Calculations on orthorhombic CuAgO$_{2}$ (Pmmm) with DFT (PBEsol) yield a formation energy from the elements of -0.4 eV/atom.